Computed values

KLiUBr6 (space group P-31c, #163) by HSE06 → computed band gap 3.14 eV